| Crystal | Symmetry | System | Theory | Remark | Result |
|---|---|---|---|---|---|
| In2Sn7 | P-31m | +1% biaxial strain in the (0001) plane, other dimensions held | DFT (r2SCAN) | - | ⟨d_NN⟩ 3.359 Å; distance from indium to the closest atom in its first coordination shell 3.377 Å; longest In bond length in the first coordination shell 3.463 Å |
| Ga2SeSTe | Cc | +3% shear strain between [010] and [001] | DFT (r2SCAN) | - | ⟨d_NN⟩ 2.388 Å; distance from gallium to the closest atom in its first coordination shell 2.295 Å; longest Ga bond length in the first coordination shell 2.575 Å |
| rhombohedral Cu6Ge | R-3m | on the lattice of Cu6Sn | DFT (r2SCAN) | - | ⟨d_NN⟩ 2.530 Å; mean distance between the germanium site and the 8 closest atoms 2.572 Å |
| monoclinic Si5S6 | C2/m | - | DFT (r2SCAN) | doubtful | ⟨d_NN⟩ 2.346 Å; distance from silicon to the closest atom in its first coordination shell 2.332 Å; longest Si bond length in the first coordination shell 2.793 Å |
| CaCu6Ga2 | P4/mmm | on the lattice of CaCu6Si2 | DFT (r2SCAN) | - | ⟨d_NN⟩ 2.480 Å; mean distance between the gallium site and the 6 closest atoms 2.439 Å |
| monoclinic VPtS3Se | Pm | on the lattice of SnPtS3Se | r2SCAN+rVV10 | - | ⟨d_NN⟩ 2.426 Å; mean distance between the vanadium site and the 6 closest atoms 2.467 Å |
| NiAgGa4 | P4/mmm | -3% uniaxial strain along [001], other dimensions held | DFT (r2SCAN) | - | ⟨d_NN⟩ 2.446 Å; distance from nickel to the closest atom in its first coordination shell 2.409 Å; longest Ni bond length in the first coordination shell 2.409 Å |
| orthorhombic Cu2CdSiSe4 | Ama2 | on the lattice of Cu2CdSiS4 | DFT (r2SCAN) | - | ⟨d_NN⟩ 2.284 Å; mean radius of the first coordination shell around the selenium site 2.335 Å |
| trigonal V6O | P-31m | on the lattice of Fe6O | DFT (r2SCAN) | - | ⟨d_NN⟩ 1.947 Å; mean radius of the first coordination shell around the vanadium site 1.947 Å |
| trigonal KCdInCl6 | P312 | on the lattice of RbCdInCl6 | DFT (PBEsol) | - | ⟨d_NN⟩ 2.625 Å; mean distance between the potassium site and the 6 closest atoms 3.249 Å |
| orthorhombic Rb2AgCl | Cmcm | on the lattice of Cs2AgCl | DFT (PBEsol) | - | ⟨d_NN⟩ 3.174 Å; mean radius of the first coordination shell around the rubidium site 3.556 Å |
| orthorhombic CaInNO | Pca2_1 | on the lattice of CaGaNO | hybrid DFT (HSE06) | - | ⟨d_NN⟩ 2.064 Å; mean distance between the indium site and the 4 closest atoms 2.046 Å |
| monoclinic AgAuSiSSe2 | P2_1 | - | hybrid DFT (HSE06) | - | ⟨d_NN⟩ 2.297 Å; cell parameter a 7.650 Å; b-axis length 5.925 Å; c-axis lattice parameter 8.184 Å; lattice angle β of the conventional cell 113.2 degrees; mean distance between the gold site and the 4 closest atoms 2.709 Å |
| cubic SrPtPb | P2_13 | +3% biaxial strain in the (001) plane, other dimensions held | DFT (r2SCAN) | - | ⟨d_NN⟩ 2.870 Å; distance from platinum to the closest atom in its first coordination shell 2.725 Å; longest Pt bond length in the first coordination shell 2.729 Å |
| triclinic Ca2HfBiO6 | P-1 | on the lattice of Ba2HfBiO6 | DFT (r2SCAN) | - | ⟨d_NN⟩ 2.217 Å; mean distance between the calcium site and the 12 closest atoms 3.046 Å |
| orthorhombic LuAlC | Cmcm | on the lattice of YAlC | DFT (r2SCAN) | - | ⟨d_NN⟩ 2.188 Å; mean distance between the lutetium site and the 4 closest atoms 2.458 Å |
| Mn5Pt | Pmmm | on the lattice of Mn5Co | DFT (r2SCAN) | - | ⟨d_NN⟩ 2.241 Å; mean distance between the platinum site and the 14 closest atoms 2.562 Å |
| β-HgS | F-43m | +1.5% biaxial strain in the (001) plane, other dimensions held | DFT (r2SCAN) | - | ⟨d_NN⟩ 2.597 Å; distance from mercury to the closest atom in its first coordination shell 2.597 Å; longest Hg bond length in the first coordination shell 2.597 Å |
| WTi | Cmm2 | on the lattice of WMo | DFT (r2SCAN) | - | ⟨d_NN⟩ 2.710 Å; mean distance between the titanium site and the 8 closest atoms 2.752 Å |
| MnP-type IrSi | - | +4.5% uniaxial strain along [010], other dimensions held | DFT (r2SCAN) | - | ⟨d_NN⟩ 2.421 Å; distance from iridium to the closest atom in its first coordination shell 2.421 Å; longest Ir bond length in the first coordination shell 2.615 Å |
| tetragonal Ba2CuOsO6 | I4/m | -4.5% biaxial strain in the (001) plane, other dimensions held | DFT (PBEsol) | - | ⟨d_NN⟩ 2.049 Å; distance from oxygen to the closest atom in its first coordination shell 1.884 Å; longest O bond length in the first coordination shell 1.928 Å |
| monoclinic C4H7BrINS2 | Cc | -4.5% uniaxial strain along [100], other dimensions held | HSE06+D3 | - | ⟨d_NN⟩ 1.388 Å; distance from sulfur to the closest atom in its first coordination shell 1.691 Å; longest S bond length in the first coordination shell 1.807 Å |
| trigonal PdNi6Ag3Sn2 | P-3m1 | on the lattice of PdNi6Cu3Sn2 | DFT (r2SCAN) | - | ⟨d_NN⟩ 2.513 Å; mean radius of the first coordination shell around the silver site 2.670 Å |
| monoclinic W4Ge3Si5 | Cm | +3.6% biaxial strain in the (010) plane, other dimensions held | DFT (r2SCAN) | - | ⟨d_NN⟩ 2.655 Å; distance from silicon to the closest atom in its first coordination shell 2.640 Å; longest Si bond length in the first coordination shell 2.826 Å |